formula  space group  system  experimental value  method  remark  net magnetic moment [μB per atom]
NiFe2Mn  P4/mmm  -  -  revPBE  doubtful  0.71
CsCl-type AlFe  -  -  -  revPBE  -  0.35
NbRuO4  Cmmm  -  -  PBE  -  0.17
Li4NbCo3O8  R-3m  -  -  PBE+U  -  0.62
B2 HfCo  Pm-3m  -  -  PBE  not the ground state  0.00
MoNbO5  Amm2  at p = 8 GPa  -  PBE  -  0.09
LaTiO3  P3m1  -  LaTiO3 (phase not stated): saturation moment per atom 0.0014 μB (polycrystal, 4.2 K, weak ferromagnet, approximate value)  r2SCAN  -  0.20
Sn4Ir3Fe  R3  -  -  PBEsol  not the ground state  0.17
TaVO4  P-4m2  -  -  r2SCAN  -  0.33
MnNa6O4  P63mc  -  -  HSE06  -  0.45
O′3-Na3SbNi2O6  -  -  -  PBE+U  -  0.33
Ta3Mn3Sb2  Pmm2  -  -  r2SCAN  -  0.95